Simulation summary

cubic barium stannate (space group Pm-3m)
functional: CHGNet 0.3.0 (machine-learned potential)
minimum optical phonon frequency ω<sub>min</sub> at the Γ point (imaginary modes negative): 71.90 cm-1

NaAgCl<sub>2</sub> (space group P3m1)
functional: DFT (PBEsol)
volume: 21.0 A^3/atom

InGaNAs (space group P3m1)
functional: PET-OMat-S (machine-learned potential)
minimum optical phonon frequency ω<sub>min</sub> at the Γ point (imaginary modes negative): 33.77 cm-1

YScN<sub>2</sub> (space group P4/mmm)
functional: LAK
remark: doubtful
effective mass of electrons: 0.27 m_e